crystal & space group & system & theory & remark & electron work function [eV] \\
\hline
Co3IrNb2 (10-10) surface & P6_3/mmc & film thickness 12.3 Å & HSE06 & - & 4.16 \\
BiCa2Pd2 & - & (100)-oriented film, thickness ≈ 8 Å, indices referred to the ordered cell, Ba substituted for the outermost Ca & rev-vdW-DF2 & - & 2.24 \\
C3NbTi2 (10-10) surface & P-3m1 & film thickness 10.7 Å & PBEsol & - & 3.99 \\
ScGe3 & Cmcm & (001) surface, 7.6 Å film & LDA & - & 4.40 \\
HfN5NbZr3 (110) surface & I4mm & film thickness 6.8 Å & r²SCAN+D3(BJ) & - & 2.19 \\
CoGe2RuY (100) surface & I-4m2 & film thickness 4.0 Å & rMGGAC & doubtful & 4.29 \\
Ca4AuSnN2 & Amm2 & (010) surface, 7.0 Å film & optB88-vdW & - & 3.05 \\
Ca3Pd2As4 & C2/m & (001) surface, 16.1 Å film & PBEsol & - & 4.17 \\
B2Fe4Nb (100) surface & Cmmm & film thickness 5.0 Å & HSE12s & doubtful & 4.42 \\
AgAl2PtTi2 (11-20) surface & P-6m2 & film thickness 4.4 Å & PBEsol & - & 4.68 \\
AuNi (001) surface & P4/nmm & film thickness 13.9 Å & HSE06 & doubtful & 4.78 \\
TiNb2 & Cmcm & (001) surface, 7.1 Å film & r2SCAN & - & 4.72 \\